Simulation summary

reaction MoCp(CO)2(NO)(g) + 3 NH3(g) → Mo(s) + 4 HCN(g) + 3 CO(g) + 5 H2(g) by r2SCAN+rVV10//rev-vdW-DF2 (remark: this method missed its lab check, putting depositions too far uphill) => reaction energy (electronic) 10.12 eV, reaction free energy at 200 °C with each gas at 1 bar 3.35 eV, reaction free energy at 300 °C with each gas at 1 bar 2.23 eV, reaction free energy at 400 °C with each gas at 1 bar 1.10 eV
gas-phase reaction TaMe4 → TaMe3 + Me by a collision-limit estimate on ωB97M-V//PBE0-D3(BJ) (remark: not checked against measurements; spin-contaminated; a ground state's spin is unsure) => log10(k∞,max/s⁻¹) at 200 °C -15.1, log10(k∞,max/s⁻¹) at 300 °C -9.3, log10(k∞,max/s⁻¹) at 400 °C -5.2
glassy InGaZnO4, O atom (of a hydroxyl; neighbours In at 2.15 Å (which has 6 O), In at 2.25 Å (6 O), In at 2.51 Å (6 O); H at 0.991 Å; 0.99 Å from the defect) at interstitial H (charge +1; as a hydroxyl; nearest metals In at 2.5 Å, In at 2.7 Å, Ga at 2.7 Å, Ga at 2.9 Å and In at 3.1 Å), 1 eV broadening, energy scale calibrated to ZnO's measured peak by r2SCAN with half a core hole (remark: not checked against measurements; a learned potential made the glass) => oxygen K-edge photoabsorption cross section at peak 1 of 2 0.96 Mb, σ_abs at O K-edge peak 2 of 2 1.40 Mb
β-silicon nitride (P63/m), antisite silicon on the nitrogen sublattice (SiN), charge 0, spin 1/2, on the N site with 3 Si at a mean 1.73 Å, about C3h symmetry, nucleus: N with 3 Si at 1.71 to 1.74 Å, 3.04 Å from the atom with the most spin, mean of 6 alike by HSE06 (remark: this charge is never the stable one) => smallest-magnitude principal value of the ¹⁴N hyperfine tensor 4.24 MHz, ¹⁴N A-tensor eigenvalue of intermediate magnitude 4.32 MHz, ¹⁴N HFC tensor principal value of greatest magnitude 6.61 MHz, core-polarization contribution to the ¹⁴N isotropic hyperfine coupling constant -0.53 MHz
antipolar o-ZrO2 (Pbca) doped with 6.25 cat.% Y and with F on 3.12% of the anion sites, stress-free, one quasi-random Zr30Y2O62F2 cell by LDA (remark: not checked against measurements) => pseudocubic short-axis length 5.003 Å, intermediate pseudo-cubic cell parameter 5.055 Å, longest pseudocubic axis 5.225 Å
all-amorphous Al2O3-on-InGaZn4O7 stack, Al atom (bonded to 6 O at 1.77 to 2.09 Å; 5.2 Å into the amorphous Al2O3 from the interface) in a stack by HSE06 (remark: one small model of the interface) => ground-state Al partial charge from intrinsic atomic orbitals 1.30 e
amorphous SiO2 with an OH coverage of 4.1 nm⁻², etch step (*O)3SiF + H2O(g) → (*O)2SiF(OH) + *OH (H2O breaking the Si-O back bond), at a site where one Si atom starts bonded to F at 1.58, O at 1.60, O at 1.61, O at 1.64 Å, 1.45 nm² cell by r2SCAN+rVV10 (remark: one patch of a glass that a learned potential made; one site of one small amorphous model; the reference surface relaxed to a lower form; the surface is metastable, as it has a lower form) => bond distance of the new Si–O bond in the final state 1.62 Å, bond distance of the new O–H bond in the final state 0.98 Å
free-standing HfO2 slab (parent phase: tetragonal P42/nmc, orientation: (001), cation layers: 6), indexed on a 3.6 × 3.6 × 5.2 Å cell, with 2 × (O added as a peroxide) on each face per 25 Å² cell by r2SCAN+rVV10 (remark: not checked against measurements; it may have no barrier to the lower form; only metastable) => mean bond length of peroxide O bound to 2 cations (at the face with the higher vacuum level) 2.12 Å, mean Bader charge of peroxide O bound to 2 cations (at the face with the higher vacuum level) -0.70 e
corundum (alumina), aluminum-site tungsten (WAl) by DD-RSH-CAM (remark: this charge state isn't settled) => nearest-neighbour W–O distance, charge state -4 2.09 Å, off-center distance of the W dopant, charge state -4 0.35 Å, nearest-neighbour W–O distance, charge state -5 2.13 Å, off-center distance of the W dopant, charge state -5 0.46 Å
Al/Co-terminated CoAl(110) with adsorbed AlH2F by optB88-vdW//rev-vdW-DF2 (remark: the same calculation in rev-vdW-DF2 missed its lab check on binding energies) => ΔG_ads (harmonic approximation, 200 °C, 10 Pa) -2.07 eV, ΔG_ads (harmonic approximation, 300 °C, 10 Pa) -1.83 eV, ΔG_ads (harmonic approximation, 400 °C, 10 Pa) -1.60 eV
gaseous Ni(NMe2)2⁻, doublet, anion of: bis(dimethylamido)nickel by ωB97X-D3(BJ) => ZPE correction 4.354 eV
the reaction Si2H6* → SiH3SiH2* + H* on Si-terminated TiSi(210) (axes b < c < a) by harmonic transition-state theory on rev-vdW-DF2 (remark: this method missed its lab check on barriers; an adsorbate has partly split; the barrier may be far too high, as the path may not begin at the reactant's lowest pose) => log10 of the forward rate coefficient in s⁻¹ at 200 °C 9.0, log10 of the forward rate coefficient in s⁻¹ at 300 °C 9.9, log10 of the forward rate coefficient in s⁻¹ at 400 °C 10.5